Calculated properties

With r²SCAN+D4, we obtain for LiBiCuSbS4 (Pmn21) a calculated density of 5.08 g/cm^3 and an E_compound − E_competing phases of 24 meV/atom. With hybrid DFT (HSE06), we obtain for Li3La5Bi3FeV4O24 (P1) an E_f of -2.53 eV atom⁻¹.